Calculations on antiperovskite Sr3GeO (space group No. 62) with r2SCAN with spin-orbit coupling yield a r²SCAN valence-band split-off gap Δso of 0.135 eV, a r2SCAN spin splitting at the valence band maximum of 0.000 meV, a r2SCAN k-linear spin-splitting coefficient at the VBM of 0.00 eV Å, a Rashba contribution to the spin texture at the valence band edge (r2SCAN) of 0.00 % and a r2SCAN spin splitting at the conduction band minimum of 0.000 meV.